Computed values

## monoclinic Bi2MgTiO6 (bismuth magnesium titanate) in P2_1/c, #14
r2SCAN+rVV10 results
formation energy from the elements: -2.31 eV/atom

## rhombohedral AlFe5Si4 in R-3m, #166
r²SCAN results
modulus of elasticity in shear: 164 GPa
Young's modulus: 408 GPa

## monoclinic CsSbS2 in P2_1/c, #14
r²SCAN results
magnetization M: 0.00 μ_B/atom

## rhombohedral AlCo2Fe2 in R-3m, #166, (01-15) face
r²SCAN results
energy of hydrogen adsorption with the regularized-restored SCAN (r²SCAN) functional: -0.722 eV
DFT-r2SCAN CO adsorption energy: -1.89 eV
ΔE(H*) − ΔE(CO*) computed with r2SCAN: 1.17 eV